Ca3Au4Sn in R-3m, No. 166, 119Sn Mössbauer spectrum by r²SCAN -> isomer shift at Sn nuclei (CaSnO3 or SnO2 standard) 2.27 mm/s, Sn quadrupole splitting -0.25 mm/s, electric field gradient Vzz at Sn 3.07 ×10²¹ V/m², (Vxx − Vyy)/Vzz at the Sn site 0.00
Y2Ir5SnSi2 in P4/mbm, No. 127, 119Sn Mössbauer spectrum by r²SCAN -> isomer shift at Sn nuclei (CaSnO3 or SnO2 standard) 1.35 mm/s, Sn quadrupole splitting -0.25 mm/s, electric field gradient Vzz at Sn 3.00 ×10²¹ V/m², (Vxx − Vyy)/Vzz at the Sn site 0.00
CoRhSn4 in I4/mcm, No. 140, 119Sn Mössbauer spectrum by r²SCAN -> isomer shift at Sn nuclei (CaSnO3 or SnO2 standard) 2.02 mm/s, Sn quadrupole splitting 0.57 mm/s, electric field gradient Vzz at Sn -6.61 ×10²¹ V/m², (Vxx − Vyy)/Vzz at the Sn site 0.45
La2AlSn2 in Immm, No. 71, 119Sn Mössbauer spectrum by r²SCAN -> isomer shift at Sn nuclei (CaSnO3 or SnO2 standard) 1.98 mm/s, Sn quadrupole splitting 1.87 mm/s, electric field gradient Vzz at Sn -19.9 ×10²¹ V/m², (Vxx − Vyy)/Vzz at the Sn site 0.93
SnP2 in Pa-3, No. 205, 119Sn Mössbauer spectrum by r²SCAN -> isomer shift at Sn nuclei (CaSnO3 or SnO2 standard) 1.67 mm/s, Sn quadrupole splitting 0.00 mm/s
TiNbSn in P63/mmc, 119Sn Mössbauer spectrum by r²SCAN -> isomer shift at Sn nuclei (CaSnO3 or SnO2 standard) 1.56 mm/s, Sn quadrupole splitting -0.27 mm/s, electric field gradient Vzz at Sn 3.29 ×10²¹ V/m², (Vxx − Vyy)/Vzz at the Sn site 0.00
Co2InSnO6 in R3, No. 146, 119Sn Mössbauer spectrum by r²SCAN -> isomer shift at Sn nuclei (CaSnO3 or SnO2 standard) 0.30 mm/s, Sn quadrupole splitting -0.41 mm/s, electric field gradient Vzz at Sn 4.96 ×10²¹ V/m², (Vxx − Vyy)/Vzz at the Sn site 0.00
La3Ni2PtSn3 in P-62m, No. 189, 119Sn Mössbauer spectrum by r²SCAN -> isomer shift at Sn nuclei (CaSnO3 or SnO2 standard) 1.80 mm/s, Sn quadrupole splitting -0.76 mm/s, electric field gradient Vzz at Sn 8.72 ×10²¹ V/m², (Vxx − Vyy)/Vzz at the Sn site 0.55
InSn2Te3 in Immm, No. 71, 119Sn Mössbauer spectrum by r2SCAN+rVV10 -> isomer shift at Sn nuclei (CaSnO3 or SnO2 standard) 3.41 mm/s, Sn quadrupole splitting -0.04 mm/s, electric field gradient Vzz at Sn 0.49 ×10²¹ V/m², (Vxx − Vyy)/Vzz at the Sn site 0.12
BaCaSnBr6 in P42nm, 119Sn Mössbauer spectrum by r2SCAN+rVV10 -> isomer shift at Sn nuclei (CaSnO3 or SnO2 standard) 4.25 mm/s, Sn quadrupole splitting 0.11 mm/s, electric field gradient Vzz at Sn -1.39 ×10²¹ V/m², (Vxx − Vyy)/Vzz at the Sn site 0.04
La5AuSn2 in Pbam, No. 55, 119Sn Mössbauer spectrum by r²SCAN -> isomer shift at Sn nuclei (CaSnO3 or SnO2 standard) 1.85 mm/s, Sn quadrupole splitting 0.40 mm/s, electric field gradient Vzz at Sn -4.36 ×10²¹ V/m², (Vxx − Vyy)/Vzz at the Sn site 0.85